Computed values

Pt5Ni7 (space group C2/m), (001) surface, 11.0 Å film by PBEsol → mean nearest-neighbour (NN) spacing 2.511 Å, height difference between the highest and lowest nuclei in the film 9.329 Å, closest atom–atom distance 2.458 Å
Pd<sub>2</sub>Au<sub>2</sub>AgCu<sub>2</sub> (space group C2/m, monoclinic) by BEEF-vdW → formation energy per atom -0.1 eV atom⁻¹